First-principles data

Compound & Space group & Theory & Remark & Formation enthalpy [eV per atom] \\
\hline
orthorhombic Ru$_{4}$PtNi & No. 65 & HSE06 & - & 0.1 \\
hexagonal HfZrCGe & No. 187 & TM & - & -0.9 \\
trigonal Y$_{3}$SbTe$_{2}$ & No. 164 & LDA & - & -1.4 \\
trigonal Zn$_{6}$SSe$_{2}$Te$_{3}$ & No. 156 & r2SCAN & - & -0.7 \\
trigonal Ti$_{4}$SSe$_{7}$ & No. 156 & rVV10 & - & -1.1 \\
Hf2TaSi6 & C222 & SevenNet-0 (machine-learned potential) & - & -0.5 \\
orthorhombic NbV$_{2}$C & No. 63 & LDA & doubtful: it includes the strain energy of another functional's geometry & -0.4 \\
monoclinic BaSrSc$_{2}$Se$_{6}$ & No. 8 & r2SCAN & - & -1.9 \\
monoclinic YScAg$_{4}$ & No. 12 & SG4 & - & -0.3 \\
trigonal AuAgCl$_{6}$ & No. 149 & r2SCAN & - & -0.3 \\
hexagonal ZnCu$_{6}$Si & No. 187 & PET-MAD-S 1.6 (machine-learned potential) & - & -0.1 \\
cubic CsNbF$_{3}$ & No. 221 & HSE06 & - & -2.1 \\
cubic Ag$_{3}$SO$_{4}$F & No. 215 & TPSS & - & -0.8 \\
cubic ScCo$_{4}$Zn & No. 216 & rev-vdW-DF2 & - & -0.2 \\
trigonal Pb$_{3}$Hf$_{2}$ZrO$_{9}$ & No. 156 & MS0 & doubtful: it includes the strain energy of another functional's geometry & -2.7 \\
tetragonal CaSnTe$_{2}$ & No. 123 & vdW-DF3-opt2 & - & -1.0 \\